Calculated properties

SiH2OC(CH3)(CHC(CH3)(O))* → acac* + SiH2* on the Si-terminated PtSi(011) surface (b < a < c), acac: acetylacetonate by r²SCAN+rVV10//rev-vdW-DF2 (remark: not checked against measurements) -> reaction energy for separately adsorbed reactants and products 0.39 eV
V_O defect in the interface region of a-Al2O3 on a-InGaZn4O7, z = 1.9 Å into a-Al2O3 (z = 0 at interface 1), bonding neighbors: 4 Al by HISS (remark: one site in one model; one charge is only metastable; not converged with the cell's size; a lower structure may be missing; the same calculation in HSE06 missed its lab check) -> (+2/0) charge transition level above the a-InGaZn4O7 VBM 4.76 eV
amorphous MoO3 with 4.1 OH/nm² (model of the native oxide on Mo), reaction O-H* + Hf(NMe2)4 → O-Hf(NMe2)3* + HNMe2 (Hf(NMe2)4 = tetrakis(dimethylamido)hafnium) at a full inhibitor layer of aniline (bound by aniline + OH* → C6H6N* + H2O; 2.7 per nm²), less one molecule per cell,, surface cell area 1.46 nm² by r²SCAN+rVV10 (remark: not checked against measurements; from a constrained structure, not a true saddle; one patch of a glass that a learned potential made; the true top may be higher) -> transition-state energy referenced to the reactants at infinite separation -1.43 eV, activation barrier relative to the adsorbed state 0.43 eV
dissociative attachment process e + LaCl2I → I⁻ + LaCl2 in the gas phase by PBE0-D3(BJ)//ωB97X-D3(BJ) (remark: not checked against measurements) -> thermochemical threshold at 0 K 0.87 eV
W (110), bare, reaction W-[C2H6Si]* + HfCl4 → W-HfCl3* + [C2H6Si]Cl* at a full inhibitor layer of dichlorodimethylsilane (bound by SiMe2Cl2 → SiC2H6* + 2 Cl*; 2.0 per nm²), surface cell area 1.48 nm² by optB88-vdW//r²SCAN+rVV10 (remark: not checked against measurements) -> ΔE_r for forming the adsorbed products from the non-interacting reactants 0.86 eV
amorphous HfO2 surface bearing 6.7 OH groups per nm², tetrakis(dimethylamido)hafnium adsorbed on a full inhibitor layer of ethanethiol (bound by EtSH + OH* → C2H5S* + H2O; 3.3 per nm²), less one molecule per cell,, surface cell area 1.19 nm² by transition-state theory on optB88-vdW//r²SCAN+rVV10 (remark: not checked against measurements; one patch of a glass that a learned potential made; with estimated vibrations) -> Arrhenius parameter E_a of molecular desorption at 250 °C 1.38 eV, log10 of the molecular desorption rate constant in s⁻¹ at 150 °C 2.7, log10 of the molecular desorption rate constant in s⁻¹ at 250 °C 5.8, log10 of the molecular desorption rate constant in s⁻¹ at 350 °C 7.9
wurtzite AlN with La on 8.33% of the cation sites, (0001) film at -2% biaxial strain, one quasi-random Al44La4N48 cell by r²SCAN (remark: not checked against measurements) -> cell length a 3.120 Å, unit-cell edge c 5.145 Å
Mg3Au [P63cm], at the r2SCAN equilibrium geometry by HSE06 -> product of bulk resistivity and electron mean free path for current along a, with constant mean free path 14.4 ×10⁻¹⁶ Ω m², resistivity–mean free path product for transport along c, constant-λ approximation 20.2 ×10⁻¹⁶ Ω m², resistivity times electron mean free path (same λ for all states, from the directional mean of the conductivity) 15.9 ×10⁻¹⁶ Ω m²
Ru on free-standing 1L h-BN with an H-passivated single-ring hexavacancy, one H on each of its 6 edge atoms by rev-vdW-DF2 on r²SCAN+rVV10 geometries (remark: the same calculation in r2SCAN+rVV10 missed its lab check; a lower site may be missing; the atom pulls one of the sheet's from its place; a lower state that displaces an atom of the sheet isn't counted) -> E_ads at the most favorable site, referenced to the isolated atom, positive for binding 2.19 eV, energy of the lowest-energy site referenced to the adatom on the pristine sheet -1.04 eV
amorphous In-Ga-Zn-O (In:Ga:Zn = 1:4:1), Ga atom (bonded to 4 O at 1.82 to 1.95 Å), quenched structure 1, no defects by r²SCAN with semicore states (remark: such values missed their lab check; a learned potential made the glass) -> ⁷¹Ga NMR quadrupolar coupling parameter C_Q 15.9 MHz
atomic O adsorbed on α-cristobalite SiO2(101) with 4.9 OCH3 per nm², coverage 0.61 per nm², reacted: OH (with H from the surface, on C) by HSE06-D3//r²SCAN+rVV10 (remark: not checked against measurements) -> reactive adsorption energy relative to the gas-phase molecule (negative = exothermic) -4.79 eV, reactive adsorption energy (against half a free O2 molecule) -2.08 eV
perovskite-type SrTiO3 in which hafnium replaces 1 of the titanium atoms in 4 formula units, P1 phase, (111) film, biaxial strain of 0% by LDA (remark: not checked against measurements; for one orientation of the dopants) -> calculated band-gap energy 2.11 eV
isolated F⁰–Sn⁰ atom pair, lowest electronic state found, classical scattering, repulsive part of the potential, vs. center-of-mass energy by scalar-relativistic PBE0 (remark: not checked against measurements) -> diffusion cross-section Q⁽¹⁾ at E = 100 eV 3.23 Å², diffusion cross-section Q⁽¹⁾ at E = 300 eV 1.92 Å², diffusion cross-section Q⁽¹⁾ at E = 1000 eV 0.946 Å², diffusion cross-section Q⁽¹⁾ at E = 3000 eV 0.439 Å²
bare (100) face of MgO, Si atom (bonded to N and 3 C) of intact adsorbed SiMe3(NMe2), surface coverage 0.71 nm⁻² by r²SCAN on r²SCAN+rVV10 geometries -> Q_Bader of Si (ground state) 2.86 e, Bader charge on Si in the core-hole state, including the charge of the hole 2.06 e, number of electrons gained by the adsorbate on core-hole formation from Bader analysis, which overestimates the charge transfer 0.10
Mo (110), bare, reaction MoCl5 → MoCl4* + Cl* at a full inhibitor layer of butylphosphonic acid (bound by BuPO3H2 → PC4H10O3* + ½ H2; 5.9 per nm²), 1.54 nm² surface unit cell, gas-phase pressure of 10 Pa by transition-state theory on optB88-vdW//r²SCAN+rVV10 (remark: not checked against measurements; each molecule is taken to wait as the bound ion; from a constrained structure, not a true saddle; the adsorbed precursor is ionized, so this holds only at about one per cell; the final products' energy is unknown; with estimated vibrations) -> log10 of the site-normalised net rate (s⁻¹) at 250 °C, parallel reactions not considered -66.5, log10 of the site-normalised net rate (s⁻¹) at 400 °C, parallel reactions not considered -51.3, log10 of the site-normalised net rate (s⁻¹) at 550 °C, parallel reactions not considered -42.1
HfO2 in the tetragonal P42/nmc structure with Mg replacing 3.12% of the cations, charge-balanced by vacancies on 1.56% of the O sites, epitaxially strained to the (001) plane of the polar phase at -1% biaxial strain, in its own lowest-energy orientation, single Hf31MgO63 SQS by HSE06 on r²SCAN+rVV10 geometries (remark: not checked against measurements; the tetragonal cell is distorted, and is tetragonal only on average) -> shift of the highest occupied level from its position in the polar Pca2_1 film, using anion alignment -0.10 eV, ΔE_C relative to the polar Pca21 film (aligned at the anions) 0.52 eV
rock salt GaN with compensating vacancies on 2.08% of the cation sites and compensating vacancies on 2.08% of the N sites, stress-free, Ga47N47 cell by LDA (remark: the same calculation in r2SCAN+rVV10 missed its lab check) -> relative energy with respect to the wurtzite phase 764.7 meV per formula unit
bare Ir(111), Al atom (bonded to 3 Cl, and to Ir of the surface) of intact adsorbed AlCl3, coverage 0.98 per nm² by r²SCAN on r²SCAN+rVV10 geometries -> Q_Bader of Al (ground state) 2.29 e, Bader charge on Al in the core-hole state, including the charge of the hole 1.93 e, number of electrons gained by the adsorbate on core-hole formation from Bader analysis, which overestimates the charge transfer 1.11
interstitial H in amorphous In-Ga-O with an In/Ga atomic ratio of 1/2, N = 180 atoms, sample 6 by HSE06 (relaxed in HSE06) + transition-state theory with r²SCAN prefactors (remark: a learned potential made the glass; the activation energy is too high, to judge by measurements) -> log₁₀ D_q (cm² s⁻¹), q = +1, at 100 °C -17.3, log₁₀ D_q (cm² s⁻¹), q = +1, at 200 °C -14.0, log₁₀ D_q (cm² s⁻¹), q = +1, at 300 °C -11.9, log₁₀ D_q (cm² s⁻¹), q = +1, at 400 °C -10.4
N_O in amorphous In-Zn oxide (In:Zn = 5:1), in place of an O atom that was bonded to two Zn (1.97, 2.01 Å) and two In (2.16, 2.18 Å) by HISS (remark: a learned potential made the glass; not checked against measurements, and a related check on crystals missed; a single hole may be bound too weakly; one site in one model) -> E_c − ε(1+/0) 0.33 eV, E_c − ε(0/1−) 0.96 eV, ε(1+/0) − E_v 2.35 eV, ε(0/1−) − E_v 1.72 eV
1L MoS2 covered by amorphous Al2O3, O atom (bonded to 4 Al at 1.83 to 2.14 Å; 4.3 Å into the amorphous Al2O3 from the interface) in a stack by r²SCAN ΔSCF on HSE06+D3(BJ) geometries (remark: atoms' shifts narrowly missed their lab check; one small model of the interface) -> O 1s BE shift (reference: mean peak position inside the amorphous Al2O3 film) 0.06 eV
gas-phase reaction TiCp2Me2 + NH3 → TiCpMe2(NH2) + CpH by r²SCAN-D4//PBE0-D3(BJ) (remark: not checked against measurements; the barrier from the reactants' complex may be much higher) -> enthalpy of activation at 298 K (one step, relative to separated reactants) 117.9 kJ/mol
gaseous pentaethoxoniobium (Nb(OEt)5), C atom (bonded to 3 H and C; one of 5 alike), molecule in isolation by PBEsol ΔSCF on r²SCAN+rVV10 geometries (remark: its lab check passed, but lacked some of these elements) -> C 1s binding energy (referenced to the vacuum level, calibrated to one measured line) 290.32 eV, C 1s CLS relative to C coordinated to 4 H in an isolated CH4 molecule -0.52 eV
the reaction 2 RuAl(s) + AlH(CH3)2(g) → Ru2Al3(s) + 1/4 C(s) + 7/4 CH4(g) by rev-vdW-DF2 (remark: this method missed its lab check, putting depositions too far uphill) -> electronic energy of reaction -2.38 eV, Gibbs reaction energy at 200 °C, all gases at 1 bar each -2.33 eV, Gibbs reaction energy at 300 °C, all gases at 1 bar each -2.35 eV, Gibbs reaction energy at 400 °C, all gases at 1 bar each -2.35 eV